compound  symmetry  method  result
tetragonal Ti2CuIn  P4/mmm  HSE06  net magnetic moment μ 0.52 μB/atom
trigonal Sn3Ge2Si  P3m1  GFN1-xTB (tight binding)  lowest zone-centre optic mode frequency (negative when imaginary) 27.86 cm⁻¹